Simulation summary

the gas-phase ion-pair formation e⁻ + GaMe2(CF3) → GaMe(CF3)⁺ + CH3⁻ + e⁻ by B2GP-PLYP-D3(BJ)//ωB97X-D3(BJ) (remark: not checked against measurements) → E$_{th}$ (thermochemical, 0 K) 10.26 eV